Computed values

Compound; System; Theory; Remark; Result
fluorinated monoclinic HfO2(-111) surface (18.3 F/nm²); "Cl atom (bonded to Ta; Cl-Ta 2.26 Å; one of 2 alike) of intact adsorbed TaCl5, adsorbed at a surface density of 0.76 × 10¹⁴ per cm²"; PBEsol ΔSCF on r²SCAN+rVV10 geometries; "its lab check passed, but had no case like this; the surface is metastable, as it has a lower form; partly dissociated, with a bond stretched by over 18%; a bond of the surface opens"; BE(Cl 2p3/2) relative to E_vac of the surface prior to adsorption (single-line experimental calibration) 206.39 eV
bare (111)-oriented Ir; band of the C-C stretch of CH3 bonded to C (2 modes per cell) at the reacting site after the step ZnEt* → Zn* + Et* (earlier: ZnEt2 dissociates at its bond to Et), slab model with a cell area of 1.0 nm²; rev-vdW-DF2; "such values missed their lab check in r2SCAN+rVV10; the product may have lower forms"; intensity-weighted centroid of the harmonic frequencies 1000 cm^-1